compound & symmetry & case & theory & remark & density of states within about 0.2 eV of the Fermi level [states/eV per atom] \\
\hline
SrInP & - & (100) thin film, thickness: approx. 7 Å, indexing: ordered cell, substitution: Ca for outermost Sr & HSE & doubtful & 0.266 \\
ZrGe & #63 & (0 1 0) face, d$_{slab}$ = 10.1 Å & GGA-PBEsol & - & 0.657 \\
CaNi$_2$In$_2$ & #12 & (0 1 0) face, d$_{slab}$ = 6.0 Å & r2SCAN+rVV10 & - & 0.639 \\
BiSb$_3$Te$_6$ & #44 & (0 1 0) face, d$_{slab}$ = 12.6 Å & GGA-PBEsol & - & 0.205 \\
CaRh$_2$GaSi & #129 & (1 0 0) face, d$_{slab}$ = 8.2 Å & BLYP & - & 0.426 \\
Ba$_2$AuSe & #59 & (0 0 1) face, d$_{slab}$ = 9.4 Å & HSE & - & 0.921 \\
ScHf2Rh4Zn & R-3m & (10-10) surface, 6.4 Å film & GGA-PBEsol & - & 0.606 \\
LaAu2GaSi & P4/nmm & (100) surface, 8.7 Å film & BLYP & - & 0.589 \\